Simulation summary

[r²SCAN+rVV10] Pca2₁ HfO2 with Lu on 3.12% and Ta on 3.12% of the cation sites, zero external stress, one Hf30LuTaO64 SQS supercell, one domain, index 1 for the long axis and 3 for the polar axis, pointing along P relative to fluorite (remark: not checked against measurements): stiffness coefficient C44 = 98 GPa, stiffness coefficient C55 = 98 GPa, stiffness coefficient C66 = 141 GPa
[GGA-PBEsol] polar Pca2₁ orthorhombic Hf0.5Zr0.5O2, ε_biax = -2%, (111) film, one Hf16Zr16O64 SQS, monodomain, axes: 1 long, 3 along P (P = 0 in fluorite) (remark: not checked against measurements): stiffness coefficient C44 = 89 GPa, stiffness coefficient C55 = 98 GPa, stiffness coefficient C66 = 137 GPa
[r²SCAN+rVV10] polar Pca2₁ orthorhombic HfO2, (011) film, -3% biaxial strain, single domain, axis 1 = long axis, axis 3 ∥ P (fluorite reference) (remark: not checked against measurements): stiffness coefficient C44 = 96 GPa, stiffness coefficient C55 = 112 GPa, stiffness coefficient C66 = 159 GPa
[GGA-PBEsol] polar orthorhombic (Pca21) ZrO2, (101) film at -2% biaxial strain, single domain, axis 1 the long one and 3 along the polarization as counted from fluorite (remark: not checked against measurements): stiffness coefficient C44 = 87 GPa, stiffness coefficient C55 = 93 GPa, stiffness coefficient C66 = 133 GPa
[HSE06 hybrid DFT] HfO2:Ga (Pca2₁, 18.8% cation-site substitution, 4.69% of O sites vacant for charge balance), zero external stress, one Hf26Ga6O61 SQS supercell, one domain, index 1 for the long axis and 3 for the polar axis, pointing along P relative to fluorite (remark: not checked against measurements): stiffness coefficient C44 = 79 GPa, stiffness coefficient C55 = 49 GPa, stiffness coefficient C66 = 90 GPa
[GGA-PBEsol] Hf0.5Zr0.5O2:Ga (Pca2₁, 12.5% cation-site substitution, 3.12% of O sites vacant for charge balance), ε_biax = -2%, (001) film, one Hf14Zr14Ga4O62 SQS, monodomain, axes: 1 long, 3 along P (P = 0 in fluorite) (remark: not checked against measurements): stiffness coefficient C44 = 70 GPa, stiffness coefficient C55 = 60 GPa, stiffness coefficient C66 = 90 GPa
[r2SCAN meta-GGA] polar orthorhombic (Pca2_1) Hf0.5Zr0.5O2, Al on 12.5% of cation sites, Si on 6.25% of cation sites, compensating O vacancies on 3.12% of O sites, zero external stress, one Hf13Zr13Al4Si2O62 SQS supercell, one domain, index 1 for the long axis and 3 for the polar axis, pointing along P relative to fluorite (remark: not checked against measurements; the polar phase is strongly distorted): stiffness coefficient C44 = 61 GPa, stiffness coefficient C55 = 24 GPa, stiffness coefficient C66 = 74 GPa
[GGA-PBEsol] polar o-Hf0.5Zr0.5O2 with 6.25% of the cations replaced by Sn, ε_biax = 0%, (001) film, one Hf15Zr15Sn2O64 SQS, monodomain, axes: 1 long, 3 along P (P = 0 in fluorite) (remark: not checked against measurements): stiffness coefficient C44 = 86 GPa, stiffness coefficient C55 = 82 GPa, stiffness coefficient C66 = 124 GPa
[r²SCAN+rVV10] polar orthorhombic (Pca21) ZrO2 with N on 3.12% of the anion sites and compensating vacancies on 1.56% of the O sites, (001) film at -2% biaxial strain, Zr32O61N2 cell, single domain, axis 1 the long one and 3 along the polarization as counted from fluorite (remark: not checked against measurements): stiffness coefficient C44 = 85 GPa, stiffness coefficient C55 = 94 GPa, stiffness coefficient C66 = 134 GPa
[GGA-PBEsol] polar orthorhombic (Pca21) ZrO2 with Mg on 3.12% of the cation sites and Nb on 6.25% of the cation sites, stress-free, one quasi-random Zr29Nb2MgO64 cell, single domain, axis 1 the long one and 3 along the polarization as counted from fluorite (remark: not checked against measurements): stiffness coefficient C44 = 79 GPa, stiffness coefficient C55 = 80 GPa, stiffness coefficient C66 = 115 GPa
[r2SCAN meta-GGA] polar o-ZrO2 with 6.25% of the cations replaced by Ge, ε_biax = 0%, (001) film, one Zr30Ge2O64 SQS, monodomain, axes: 1 long, 3 along P (P = 0 in fluorite) (remark: not checked against measurements): stiffness coefficient C44 = 77 GPa, stiffness coefficient C55 = 52 GPa, stiffness coefficient C66 = 93 GPa
[r²SCAN+rVV10] polar o-Hf0.5Zr0.5O2 with 6.25% of the cations replaced by Ge, ε_biax = -2%, (001) film, one Hf15Zr15Ge2O64 SQS, monodomain, axes: 1 long, 3 along P (P = 0 in fluorite) (remark: not checked against measurements): stiffness coefficient C44 = 92 GPa, stiffness coefficient C55 = 92 GPa, stiffness coefficient C66 = 139 GPa
[r²SCAN+rVV10] orthorhombic Pca2_1 HfO2 doped with Si on 3.12% of the cation sites, with uncompensated vacancies on 1.56% of the O sites, zero external stress, one Hf31SiO63 SQS supercell, one domain, index 1 for the long axis and 3 for the polar axis, pointing along P relative to fluorite (remark: not checked against measurements): stiffness coefficient C44 = 95 GPa, stiffness coefficient C55 = 90 GPa, stiffness coefficient C66 = 128 GPa
[HSE06 hybrid DFT] HfO2:Eu (Pca2₁, 12.5% cation-site substitution, 3.12% of O sites vacant for charge balance), zero external stress, one Hf28Eu4O62 SQS supercell, one domain, index 1 for the long axis and 3 for the polar axis, pointing along P relative to fluorite (remark: not checked against measurements): stiffness coefficient C44 = 80 GPa, stiffness coefficient C55 = 58 GPa, stiffness coefficient C66 = 101 GPa
[GGA-PBEsol] polar orthorhombic (Pca2_1) ZrO2, Gd on 3.12% of cation sites, Ga on 3.12% of cation sites, compensating O vacancies on 1.56% of O sites, zero external stress, one Zr30GdGaO63 SQS supercell, one domain, index 1 for the long axis and 3 for the polar axis, pointing along P relative to fluorite (remark: not checked against measurements): stiffness coefficient C44 = 70 GPa, stiffness coefficient C55 = 68 GPa, stiffness coefficient C66 = 104 GPa
[r2SCAN meta-GGA] HfO2:Mg (Pca2₁, 3.12% cation-site substitution, 1.56% of O sites vacant for charge balance), ε_biax = +3%, (111) film, one Hf31MgO63 SQS, monodomain, axes: 1 long, 3 along P (P = 0 in fluorite) (remark: not checked against measurements): stiffness coefficient C44 = 71 GPa, stiffness coefficient C55 = 26 GPa, stiffness coefficient C66 = 85 GPa
[r²SCAN+rVV10] polar o-ZrO2 with 12.5% of the cations replaced by Ti, ε_biax = 0%, (001) film, one Zr28Ti4O64 SQS, monodomain, axes: 1 long, 3 along P (P = 0 in fluorite) (remark: not checked against measurements): stiffness coefficient C44 = 79 GPa, stiffness coefficient C55 = 68 GPa, stiffness coefficient C66 = 113 GPa
[r2SCAN meta-GGA] ZrO2:Y (Pca2₁, 6.25% cation-site substitution, 1.56% of O sites vacant for charge balance), ε_biax = -3%, (111) film, one Zr30Y2O63 SQS, monodomain, axes: 1 long, 3 along P (P = 0 in fluorite) (remark: not checked against measurements): stiffness coefficient C44 = 75 GPa, stiffness coefficient C55 = 70 GPa, stiffness coefficient C66 = 109 GPa
[r²SCAN+rVV10] HfO2:Sc (Pca2₁, 12.5% cation-site substitution, 3.12% of O sites vacant for charge balance), ε_biax = 0%, (111) film, one Hf28Sc4O62 SQS, monodomain, axes: 1 long, 3 along P (P = 0 in fluorite) (remark: not checked against measurements): stiffness coefficient C44 = 81 GPa, stiffness coefficient C55 = 76 GPa, stiffness coefficient C66 = 114 GPa
[GGA-PBEsol] ZrO2:Gd (Pca2₁, 6.25% cation-site substitution, 1.56% of O sites vacant for charge balance), ε_biax = 0%, (001) film, one Zr30Gd2O63 SQS, monodomain, axes: 1 long, 3 along P (P = 0 in fluorite) (remark: not checked against measurements): stiffness coefficient C44 = 71 GPa, stiffness coefficient C55 = 73 GPa, stiffness coefficient C66 = 105 GPa
[r²SCAN+rVV10] polar orthorhombic (Pca21) HfO2 with Mg on 3.12% of the cation sites and compensating vacancies on 1.56% of the O sites, stress-free, one quasi-random Hf31MgO63 cell, single domain, axis 1 the long one and 3 along the polarization as counted from fluorite (remark: not checked against measurements): stiffness coefficient C44 = 92 GPa, stiffness coefficient C55 = 90 GPa, stiffness coefficient C66 = 130 GPa
[GGA-PBEsol] HfO2:In (Pca2₁, 18.8% cation-site substitution, 4.69% of O sites vacant for charge balance), zero external stress, one Hf26In6O61 SQS supercell, one domain, index 1 for the long axis and 3 for the polar axis, pointing along P relative to fluorite (remark: not checked against measurements): stiffness coefficient C44 = 61 GPa, stiffness coefficient C55 = 51 GPa, stiffness coefficient C66 = 87 GPa
[r²SCAN+rVV10] ZrO2:Al (Pca2₁, 6.25% cation-site substitution, 1.56% of O sites vacant for charge balance), ε_biax = +1%, (001) film, one Zr30Al2O63 SQS, monodomain, axes: 1 long, 3 along P (P = 0 in fluorite) (remark: not checked against measurements): stiffness coefficient C44 = 68 GPa, stiffness coefficient C55 = 47 GPa, stiffness coefficient C66 = 82 GPa
[r2SCAN meta-GGA] Pca2₁ HfO2 with In on 6.25% and Nb on 6.25% of the cation sites, zero external stress, one Hf28In2Nb2O64 SQS supercell, one domain, index 1 for the long axis and 3 for the polar axis, pointing along P relative to fluorite (remark: not checked against measurements): stiffness coefficient C44 = 93 GPa, stiffness coefficient C55 = 87 GPa, stiffness coefficient C66 = 129 GPa
[GGA-PBEsol] ferroelectric orthorhombic (Pca2_1) ZrO2 with 1.56% uncompensated oxygen vacancies (per O site), 0% biaxially strained single-domain (111) film, Zr32O63 cell, axes 1 and 3 along the long axis and the fluorite-referenced polarization, respectively (remark: not checked against measurements): stiffness coefficient C44 = 81 GPa, stiffness coefficient C55 = 85 GPa, stiffness coefficient C66 = 121 GPa
[r²SCAN+rVV10] ZrO2:Sr (Pca2₁, 6.25% cation-site substitution, 3.12% of O sites vacant for charge balance), ε_biax = -2%, (111) film, one Zr30Sr2O62 SQS, monodomain, axes: 1 long, 3 along P (P = 0 in fluorite) (remark: not checked against measurements): stiffness coefficient C44 = 77 GPa, stiffness coefficient C55 = 73 GPa, stiffness coefficient C66 = 92 GPa
[r2SCAN meta-GGA] ZrO2:In (Pca2₁, 6.25% cation-site substitution, 1.56% of O sites vacant for charge balance), ε_biax = 0%, (111) film, one Zr30In2O63 SQS, monodomain, axes: 1 long, 3 along P (P = 0 in fluorite) (remark: not checked against measurements): stiffness coefficient C44 = 80 GPa, stiffness coefficient C55 = 74 GPa, stiffness coefficient C66 = 106 GPa
[DFT-LDA] HfO2:Sr (Pca2₁, 3.12% cation-site substitution, 1.56% of O sites vacant for charge balance), ε_biax = -3%, (001) film, one Hf31SrO63 SQS, monodomain, axes: 1 long, 3 along P (P = 0 in fluorite) (remark: not checked against measurements): stiffness coefficient C44 = 97 GPa, stiffness coefficient C55 = 106 GPa, stiffness coefficient C66 = 149 GPa
[r²SCAN+rVV10] polar orthorhombic (Pca21) Hf0.5Zr0.5O2 with Ce on 9.38% of the cation sites, stress-free, one quasi-random Zr15Hf14Ce3O64 cell, single domain, axis 1 the long one and 3 along the polarization as counted from fluorite (remark: not checked against measurements): stiffness coefficient C44 = 87 GPa, stiffness coefficient C55 = 86 GPa, stiffness coefficient C66 = 122 GPa
[DFT-LDA] polar o-HfO2 with 6.25% of the cations replaced by Ce, ε_biax = -2%, (001) film, one Hf30Ce2O64 SQS, monodomain, axes: 1 long, 3 along P (P = 0 in fluorite) (remark: not checked against measurements): stiffness coefficient C44 = 96 GPa, stiffness coefficient C55 = 104 GPa, stiffness coefficient C66 = 151 GPa
[r²SCAN+rVV10] polar o-ZrO2 with 6.25% of the cations replaced by Ti, ε_biax = 0%, (111) film, one Zr30Ti2O64 SQS, monodomain, axes: 1 long, 3 along P (P = 0 in fluorite) (remark: not checked against measurements): stiffness coefficient C44 = 84 GPa, stiffness coefficient C55 = 78 GPa, stiffness coefficient C66 = 121 GPa
[r2SCAN meta-GGA] ZrO2:Er (Pca2₁, 6.25% cation-site substitution, 1.56% of O sites vacant for charge balance), ε_biax = 0%, (111) film, one Zr30Er2O63 SQS, monodomain, axes: 1 long, 3 along P (P = 0 in fluorite) (remark: not checked against measurements): stiffness coefficient C44 = 80 GPa, stiffness coefficient C55 = 72 GPa, stiffness coefficient C66 = 107 GPa